DFT results

## Sc3CuAl2 (101) surface [P4/mmm, No. 123], 15.3 Å thick film
vdW-DF3-opt2 results
calculated bandgap energy: 0.0 eV

## Mg3Sc4Rh [P4/mmm], (110) surface, 9.2 Å film
DFT (PBEsol) results
calculated bandgap energy: 0.0 eV

## MnO2 [Fd-3m], (001) surface, 4.0 Å film
hybrid DFT (HSE06) results
remark: not the ground state
calculated bandgap energy: 1.8 eV
experimental value: bulk MnO2 (β, P42/mnm): band gap = 0.26 eV

## Mg2AuAg, (110)-oriented film, ≈9 Å thick, Ag → Pd substitution at the outermost Ag sites
PBEsol+SOC results
calculated bandgap energy: 0.0 eV

## ordered Mg0.2Hg0.8S0.2Te0.8 [Imm2, No. 44]
r²SCAN+D4+SOC results
remark: doubtful: so small a gap may close between the k-points
calculated bandgap energy: 0.0 eV

## Zr2Ta2MoC5 (010) surface [Imm2, No. 44], 9.0 Å thick film
hybrid DFT (HSE06) results
calculated bandgap energy: 0.0 eV

## RbGaP (010) surface [C2/m, No. 12], 9.9 Å thick film
hybrid DFT (HSE06) results
calculated bandgap energy: 1.0 eV

## Y4Hf2ZrO12 [P1, No. 1]
hybrid DFT (HSE06) results
calculated bandgap energy: 5.8 eV

## CuFeSb, (100)-oriented film, ≈8 Å thick, Cu → Au substitution at the outermost Cu sites
DFT (PBEsol) results
calculated bandgap energy: 0.0 eV

## LiCdHgGaTe4 [I-4, No. 82]
DFT (r2SCAN) results
calculated bandgap energy: 1.3 eV

## TiVO4 (110) surface [C222_1, No. 20], 9.2 Å thick film
HSEsol results
calculated bandgap energy: 1.7 eV

## strontium peroxide (001) surface [Immm, No. 71], 9.7 Å thick film
HISS results
calculated bandgap energy: 4.4 eV

## In3AsSb2 [C2/m, No. 12]
DFT (PBEsol) results
calculated bandgap energy: 0.0 eV

## In3Ga2As3Sb2 [Imm2]
hybrid DFT (HSE06) results
calculated bandgap energy: 0.2 eV

## In3BiSe [P2_1/m, No. 11]
hybrid DFT (HSE06) results
calculated bandgap energy: 0.0 eV

## AuCuF6 [C2, No. 5]
DFT (PBEsol) results
calculated bandgap energy: 0.0 eV

## TaNb2Mo3 (010) surface [Amm2, No. 38], 9.6 Å thick film
HSEsol results
calculated bandgap energy: 0.0 eV

## GaAlNSb [Cc, No. 9]
DFT (r2SCAN) results
calculated bandgap energy: 0.8 eV

## YFe2Ge2 [I4/mmm], (100) surface, 3.9 Å film
HISS results
calculated bandgap energy: 0.0 eV
experimental value: bulk YFe2Ge2 (ThCr2Si2 type, I4/mmm): band gap = 0 eV (a metal, no gap)

## ordered ZnSe0.25Te0.25S0.5 [Cm, No. 8]
hybrid DFT (HSE06) results
calculated bandgap energy: 2.0 eV

## AuAgIn [I4mm], (110) surface, 11.2 Å film
hybrid DFT (HSE06) results
calculated bandgap energy: 0.0 eV

## Ba2CdSb2 (100) surface [Cmc2_1, No. 36], 9.7 Å thick film
DFT (r2SCAN) results
calculated bandgap energy: 1.0 eV

## Sr2HfS4 (100) surface [Pbam, No. 55], 7.3 Å thick film
optPBE-vdW results
calculated bandgap energy: 1.1 eV

## Y2Fe2CSn2 [C2/m], (010) surface, 6.1 Å film
DFT (PBEsol) results
calculated bandgap energy: 0.0 eV